First-principles data

tetragonal Ag₂GaBO₄ (space group I4̄)
functional: DFT-r2SCAN
lowest formation energy of an AB + BA antisite defect pair: 0.73 eV